Calculated properties

B1 magnesia, interstitial As atom (As_i), charge +3, no free-carrier scattering, 1e20 defects/cm³
functional: HSE06 (partly with r2SCAN force constants) + T-matrix and Boltzmann transport
remark: the same calculation in r2SCAN missed its lab check on dopants that give free carriers; the defect's scattering is probably a little low
average defect scattering rate of 2 THz phonons from the force-constant difference alone: 35 ns⁻¹
average defect scattering rate of 3 THz phonons from the force-constant difference alone: 210 ns⁻¹
average defect scattering rate of 4 THz phonons from the force-constant difference alone: 330 ns⁻¹
average defect scattering rate of 6 THz phonons from the force-constant difference alone: 360 ns⁻¹
average defect scattering rate of 8 THz phonons from the force-constant difference alone: 300 ns⁻¹
average defect scattering rate of 12 THz phonons from the force-constant difference alone: 370 ns⁻¹

dissociation of adsorbed C2H4 into CH2CH* and H* on Si-terminated t-WSi2(112) (tetragonal)
functional: harmonic transition-state theory on RPBE//rev-vdW-DF2
log₁₀ of the forward rate constant kf (s⁻¹) at 200 °C: 0.2
log₁₀ of the forward rate constant kf (s⁻¹) at 300 °C: 2.4
log₁₀ of the forward rate constant kf (s⁻¹) at 400 °C: 4.0
log10 of the reverse rate constant in s⁻¹ at 300 °C, per site at unit coverages: 3.2
log10 of the reactive sticking probability at 300 °C: -8.3